Simulation summary

Compound  System  Method  Net moment [μB per atom]
MnBiO4  (110) film, about 8 Å thick (on the ordered crystal's own axes), with S for the outermost O  DFT (r2SCAN)  0.33